formula	space group	system	functional	remark	result
Y2Ir3Ga (10-10) surface	P6_3/mmc	14.2 Å thick film	DFT-LDA	-	density of states within about 0.2 eV of the Fermi level 0.621 states/eV per atom
ordered Ga0.5Al0.5Sb (1 1 0) surface	Pca2_1	10.6 Å thick film	optB88-vdW	doubtful: it includes the strain energy of another functional's geometry	surface energy 0.89 J/m²
MgTe2 (magnesium ditelluride)	Pnnm	Se_{Te} center, substituted fraction x = 1/32	DFT (r2SCAN)	-	lattice constant a 5.789 Å; lattice constant b 7.091 Å; lattice constant c 4.428 Å; mean distance from the doped site to its 4 nearest neighbours 2.753 Å; change in volume per atom -0.823 %
Ru3CuAl4	Pmmm	V_{Cu}^{×} center, 32-atom supercell, elemental reference states	SevenNet-0 (machine-learned potential)	-	formation energy 0.68 eV
Hf3Pt2PdZnIn2 (0 1 0) surface	Amm2	6.4 Å thick film	hybrid DFT (HSE06)	doubtful: it includes the strain energy of another functional's geometry	surface energy 1.85 J/m²
Ca3CrN3 (0 0 1) surface	Cmcm	12.5 Å thick film	DFT (r2SCAN)	-	electron affinity 2.80 eV
ordered W0.2Mo0.8N	P-6m2	V_{N}^{×} center (site 2 of 3), 40-atom supercell, elemental reference states	DFT (PBEsol)	-	formation energy 0.49 eV
Ag3Al	C2/m	(100) surface, 8.0 Å film	hybrid DFT (HSE06)	-	work function 4.19 eV